formula	symmetry	method	theoretical Eg (direct) [eV]
CaBi2SiO6	R3	DD-r2SCANH	4.407
C30H36Br2N2S4	P-1	RS-DDH	2.430